When the (111) surface plane of Rh-Pd-In compound RhPdIn2 in Fm-3m is calculated with r²SCAN+rVV10, the γ_surf is 1.40 J/m^2.

When the (103) surface of Nd5NSe4 in P-1 is calculated with r²SCAN, the γ_surf is 0.60 J/m^2.

When the In-Sn-Bi compound In4SnBi4 in I4/m is calculated with r²SCAN+rVV10, the total magnetic moment per atom is 0.00 μB per atom.

We ran r²SCAN+rVV10 on the (001) surface plane of Ge5SbTe7 in Cm and found that its γ_surf is 0.23 J/m^2.

We ran r²SCAN on MgHf18N12S15 in Cm and found that its formation energy is -1.87 eV per atom.

We ran HSE on silver zinc tin oxide (Ag4Zn4Sn3O12) in P3m1 and found that its bandgap calculated with spin–orbit coupling (SOC) is 1.76 eV, its theoretical density is 6.50 g/cc and its decomposition energy ΔEd (compound minus competing phases) is 58 meV atom⁻¹.

We ran HSE on BeAl3SiAs5 in P2 and found that its calculated min. direct gap is 0.86 eV, its bandgap calculated with spin–orbit coupling (SOC) is 0.82 eV, its theoretical density is 3.84 g/cc and its decomposition energy ΔEd (compound minus competing phases) is 34 meV atom⁻¹.

When an interstitial He atom in zinc tantalate in R3 is calculated with r²SCAN (remark: in a cell of 18 atoms), the He binding energy (one added atom) is -0.37 eV and the relaxation volume of one He interstitial is 3.0 Å^3.

When strontium platinum titanium oxide (Sr15PtTi16O48) in I4mm is calculated with r²SCAN, the G is 88 GPa and the E-modulus is 221 GPa.

When V3Mo2O12 in Pbcn is calculated with r²SCAN, the bulk modulus is 82 GPa.

We ran r²SCAN+U+rVV10 on Ti2O3 in C2/c and found that its formation energy is -3.15 eV per atom. Measurements on Ti2O3 (R-3c) find a formation enthalpy of -1518 kJ/mol (298 K).

When La3Y3IrGa2 in P-62m is calculated with GGA-PBEsol, the average volume per atom is 26.7 Å³/atom.

We ran r²SCAN on the (130) surface plane of hafnium tantalum carbide (Hf2TaC3) in Immm and found that its γ_surf is 1.76 J/m^2.

We ran r²SCAN on Na2La2Cu(BO3)3 in Amm2 and found that its bulk modulus is 93 GPa.

We ran HSE on baria in P4/nmm and found that its calculated min. direct gap is 4.91 eV. In experiments on BaO (NaCl type, Fm-3m), the smallest direct gap is 3.98 eV (single crystal, 2 K, direct gap at X point).

We ran r²SCAN+rVV10 on sodium nickel platinum silicide (NaNiPtSi3) in P-3m1 and found that its bulk modulus is 53 GPa.